Simulation summary

optB88-vdW//r²SCAN+rVV10 run on clean C54-TiSi₂(001) surface, reaction RuCpEt(CO)2 → Ru(C5H5)(CO)2* + Et* (RuCpEt(CO)2 = dicarbonyl(cyclopentadienyl)(ethyl)ruthenium), lateral cell area: 1.57 nm² (remark: r2SCAN+rVV10 missed its lab check on barriers; a higher saddle may lie on the way; includes a rearrangement of the surface; the adsorbed molecule has a nearly broken bond; the slab has a lower form) finished: activation barrier from the adsorbed state = 1.07 eV
r²SCAN+rVV10//rev-vdW-DF2 run on bond scission of adsorbed CH₂CH(CH)O that gives CH₂CH(C)O* and H* on rhodium (211) (remark: not checked against measurements; the slab's lower magnetic state isn't used) finished: reaction energy at infinite separation of the adsorbed species = -0.45 eV
RPBE on r²SCAN geometries run on ditantalum nitride (P-31m, No. 162), W in solid solution, chemical potentials bounded by the elemental phases or spontaneous vacancy formation, competing compounds not considered (remark: the same calculation in r2SCAN missed its lab check) finished: equilibrium activation energy Q for diffusion via Ta vacancies in the Ta-rich limit, measured from its lowest-energy site = 5.53 eV, N-rich equilibrium activation enthalpy of diffusion via V_Ta, with its most stable site as the zero of energy = 4.36 eV
PBEsol ΔSCF on r²SCAN+rVV10 geometries run on bare Ru(0001) slab, B atom (in BCl2; bonded to 2 Cl, and to 3 Ru of the surface) of the adsorbed product of the step BCl3 → BCl2* + Cl*, surface concentration Γ = 0.99 nm⁻² (remark: its lab check passed, but had no case like this; the product may have lower forms) finished: B 1s BE (vs. EF, one-point calibration to experiment) = 190.39 eV
r²SCAN-D4/SMD//B3LYP-D4 run on aqueous cleavage of the Si-F bond of Si(OSiH3)3-F (a cluster model of fluorinated SiO2) by water, in neat water with 3 additional explicit waters, associative route (remark: this method missed its lab check; in ωB97M-V/SMD it lies below a neighboring minimum, so is no barrier from that side) finished: Gibbs free energy of TS3 (H transfer) relative to the separated reactants at 25 °C = 45.1 kJ/mol
scalar-relativistic CCSD(T) run on an isolated pair of neutral Zn and Pd atoms, lowest electronic state found, classical scattering by the repulsive part of the potential, by centre-of-mass energy (remark: not checked against measurements) finished: momentum-transport cross section for collisions at 100 eV = 4.26 Å², momentum-transport cross section for collisions at 300 eV = 2.68 Å², momentum-transport cross section for collisions at 1000 eV = 1.45 Å²
optB88-vdW//rev-vdW-DF2 run on loss of a C atom from CCC* to the Al/Rh-terminated RhAl(110) surface, leaving C2* + C* (remark: the same calculation in rev-vdW-DF2 missed its lab check) finished: activation barrier relative to the adsorbed reactant = 1.53 eV
HSE06 ΔSCF on r²SCAN geometries run on amorphous In-Zn oxide (In:Zn = 2:1), O atom (of a hydroxyl; neighbours In at 2.22 Å (which has 6 O), In at 2.24 Å (6 O), In at 2.65 Å (6 O); H at 0.974 Å; 0.97 Å from the defect) at interstitial H (charge -1; as a hydroxyl; nearest metals Zn at 2.6 Å, In at 2.7 Å, In at 2.8 Å, Zn at 2.9 Å and In at 3.1 Å) (remark: a learned potential made the glass; it may ionize in a larger cell; metals trap two of the electrons, and in HSE06 such forms are almost never as stable as charge +1; without the cell's charged background, about 0.2 eV higher per unit of positive charge) finished: EB(O 1s) − ⟨EB(O 1s, defect-free film)⟩ = 1.34 eV
HSE06 (partly with r²SCAN force constants) + T-matrix and Boltzmann transport run on zincblende indium(III) phosphide (F-43m, No. 216), Ge substitutional on P, q = -1, no scattering by free electrons or holes (remark: the same calculation in r2SCAN missed its lab check on dopants that give free carriers; the defect's scattering is probably a little low) finished: κ_lat(300 K) at a defect concentration of 1×10¹⁷ cm⁻³ = 71.6 W/m·K, 300 K lattice thermal conductivity at a defect density of 1E18 cm-3 = 70.7 W/m·K, κL at 300 K with 1 × 10¹⁹ defects/cm³ = 63.8 W/m·K, κ_latt(300 K) at a defect concentration of 1×10²⁰ cm⁻³ = 41.3 W/m·K, phononic thermal conductivity at 300 K with 1 × 10²¹ defects per cubic centimetre = 21.0 W/m·K
r²SCAN+rVV10 run on hydrogenated amorphous silicon (a-Si:H) containing 10% hydrogen (H₁₂Si₁₀₈ supercell), reaction Si-H + H2 → Si-H + H2 of one molecule with one Si-H bond, at the bond with the lowest TS energy found (remark: barely checked against measurements; a learned potential made the glass; probably about 0.2 eV too low, to judge by coupled cluster on molecules; a higher saddle may lie on the way) finished: barrier height from the molecule's lowest-energy configuration adjacent to the bond = 2.02 eV
ωB97X-D3(BJ) run on gas-phase ligand-exchange intermediate (reactants IrF₆ + SiH(CH₃)₃, products IrHF₅ + SiF(CH₃)₃), quartet, whose only reacting bonds are the old Ir-F and the new Si-F finished: Ir-F bond length (bond that breaks during the reaction) = 2.07 Å, Mayer bond order (MBO) of the Ir–F bond cleaved during the reaction = 0.31, Si-H bond length (bond that breaks during the reaction) = 4.46 Å, Mayer bond order (MBO) of the Si–H bond cleaved during the reaction = 0.00, Ir–H separation for the bond created by the reaction = 5.75 Å, Mayer bond order of the Ir–H bond formed in the reaction = 0.00
r²SCAN-D4//rev-vdW-DF2 run on solid Zn(C11H25NPSe)2 (C11H25NPSe has SMILES CC(C)N=P([Se-])(C(C)(C)C)C(C)(C)C), molecular crystal, space group P21 (remark: the same calculation in rev-vdW-DF2 missed its lab check on differences between like compounds) finished: static sublimation energy without vibrational contributions = 132.2 kJ/mol, latent heat of sublimation at 298 K = 130.0 kJ/mol, D4 dispersion contribution to the static sublimation energy = 94.4 kJ/mol
DFT-PBEsol run on nickel monosilicide (Pnma, No. 62), interstitial N atom (remark: not checked against measurements) finished: E_f − E_f,min for N sites, Ni-rich limit bounded by zero native defect formation energy = 0.00 eV, E_f − E_f,min for N sites, Si-rich limit bounded by zero native defect formation energy = 1.74 eV, formation energy above that of the most favorable N site, for chemical potentials at the middle of their allowed range = 0.71 eV
RPBE//rev-vdW-DF2 run on MoOCl₄* → MoOCl₃* + Cl* on Mo(110) with 5.3 × 10¹⁴ Cl atoms/cm² present beforehand, simulation cell of 1.12 nm² in the surface plane (remark: this method puts whole depositions too far uphill; the layer rearranges into a higher form than its reference, and a lower one may exist; it may split as it lands) finished: reaction energy at infinite separation of the adsorbed species = -0.35 eV
DFT-PBEsol run on B1 titanium monocarbide, W substitutional on Ti (remark: not checked against measurements) finished: change in defect formation energy at -1.5% volumetric strain under hydrostatic deformation = 4 meV, change in defect formation energy at +1.5% volumetric strain under hydrostatic deformation = 0 meV, ΔEf at -2% biaxial strain in the (001) plane = 26 meV, ΔEf at +2% biaxial strain in the (001) plane = 14 meV, ΔE^f (σ ∥ [100], ε = -1%) = 4 meV, ΔE^f (σ ∥ [100], ε = +1%) = 1 meV
transition-state theory on r²SCAN+rVV10 run on amorphous SiO2 with 4.1 OH per nm², reaction [C6H5O3P]H* + MoCl5 → [C6H5O3P]MoCl4* + HCl at a full inhibitor layer of phenylphosphonic acid (bound by PhPO3H2 + OH* → PC6H6O3* + H2O; 3.4 per nm²), 1.45 nm² cell, gas at 10 Pa (remark: not checked against measurements; from a constrained structure, not a true saddle; one patch of a glass that a learned potential made; the products lie above the transition state; the slab has a lower form; with estimated vibrations) finished: Ea(from adsorbed state, 400 °C) in the Arrhenius rate law = 0.52 eV, log10(A / s⁻¹) for the reaction from the adsorbed state at 400 °C = 12.2, log10[k(400 °C)/s⁻¹] for the adsorbed precursor state reacting = 8.3, log10 of the reaction probability per surface collision at 400 °C = -8.1